First-principles data

Q: What does GGA-PBEsol give for NbRhAs₂ (space group Pnma, orthorhombic)?
A: The Debye temperature from elastic constants is 421.4 K.

Q: What does PET-OMAD-S (machine-learned potential) give for ordered Sr₂Al₂.₅Ga₀.₅ (space group Amm2, orthorhombic)?
A: The Debye temperature from elastic constants is 280.3 K.

Q: What does GGA-PBEsol give for Sc₃HfO₆ (space group P2₁/m, monoclinic)?
A: The Debye temperature from elastic constants is 580.4 K.

Task: estimate the SevenNet-0 (machine-learned potential) result for NaAlSnPbO₆ (space group R3, rhombohedral).
Answer: Debye temperature from elastic constants 424.7 K

Q: What does GGA-PBEsol give for Ir₂Co₂NiAl₅ (space group P2/m, monoclinic)?
A: The Debye temperature from elastic constants is 478.4 K.

Q: What does MACE-MPA-0 (machine-learned potential) give for LaNdAl₂O₂Se₄ (space group Cm, monoclinic)?
A: The Debye temperature from elastic constants is 329.8 K.

Q: What does GGA-PBEsol give for Ti₂RuNiGe₂ (space group Pmn2₁, orthorhombic)?
A: The Debye temperature from elastic constants is 423.6 K.

Task: estimate the PET-OMat-S (machine-learned potential) result for AgAuSb₂Te₂ (space group Cm, monoclinic).
Answer: Debye temperature from elastic constants 146.8 K

Task: estimate the GGA-PBEsol result for HfZr₂N (space group Cmc2₁, orthorhombic).
Answer: Debye temperature from elastic constants 370.1 K

Q: What does PET-MAD-S 1.6 (machine-learned potential) give for BaTa₂Se₃S₃ (space group Cm, monoclinic)?
A: The Debye temperature from elastic constants is 184.4 K.

Q: What does r²SCAN give for Ba₆Au₃Sb₂As (space group Immm, orthorhombic)?
A: The Debye temperature from elastic constants is 170.9 K.

Q: What does GGA-PBEsol give for Mg₂CdZn₂S₅ (space group I4̄m2, tetragonal)?
A: The Debye temperature from elastic constants is 305.9 K.